DFT results

compound; space group; method; B_0 [GPa]; experiment
Mn₂HgCuO₆; P-1, #2; r²SCAN+U; 159; -
Cu₂Mg₃As₄O₁₆; P1, #1; r²SCAN+U; 52; -
BiZr₅; Cmmm, #65; r²SCAN; 94; -
MgNiSi2O6; C2/c; r²SCAN+U; 134; -
Sn₂CaO₅; Pbam, #55; r²SCAN; 113; -
Zn₃RuSc₂; R-3m, #166; r²SCAN; 120; -
Ni₂La₃Ge₂; Pbcm, #57; GGA-PBEsol; 82; -
Y₂Se; R-3m, #166; r²SCAN; 59; -
TbKTe₄; P4/nbm, #125; r²SCAN; 29; -
zinc-blende GaSb; F-43m, #216; r²SCAN+rVV10; 56; bulk modulus = 56 GPa (polycrystal, 298 K)
Al₈Zr₃Y; R3m, #160; r²SCAN; 110; -
ZnCd₂Hg₂Se₅; C2, #5; r²SCAN+rVV10; 56; -
Ba8Sb10O27; R3; r²SCAN; 69; -
LaGe; Cmcm; r²SCAN; 67; -
Ba3(PO4)2; R-3m; r²SCAN+rVV10; 87; -
DyLa₃; I4/mmm, #139; r²SCAN; 27; -